Calculated properties

crystal	system	functional	remark	energy gain per atom on clustering of isolated adatoms (positive if clustering is favorable) [eV]	energy to remove one atom from the cluster as an isolated adatom [eV]	formation energy per metal atom (reference: bulk metal) [eV]	binding energy per atom relative to free atoms (positive = bound) [eV]	E_3 + E_2 − EN (adsorbed clusters, N the total number of atoms) [eV]
Pt_5 cluster adsorbed on Ta(110)	putative global minimum, unreacted with the surface	RPBE	the same calculation in r2SCAN+rVV10 missed its lab check	-0.09	-0.07	-1.61	6.44	0.06